Calculated properties

1. Ag10In3SnSb2 (Pm): OFR2 density of states within about 0.4 eV of the Fermi energy 0.322 states/eV per atom
2. Ti4AgZn, thin film exposing the (110) face, slab thickness of about 8 Å: HSEsol (remark: doubtful: the cells may be in different spin or electronic states, so their differences needn't come from the stated change) work function 4.44 eV
3. NiCu2Al4 (I4/mmm), neutral missing Cu atom (V_Cu), 28-atom host supercell, chemical potentials taken from the elemental phases: AM05 (remark: doubtful: it includes the strain energy of another functional's geometry) defect formation enthalpy ΔH_f 0.55 eV
4. MgCd3S2Se2 (Amm2), Sb substituting for Se, 1 in 8: N12 (remark: doubtful) net spin magnetisation per cell 0.335 μ_B, largest single-site spin moment (m_max) 0.065 μ_B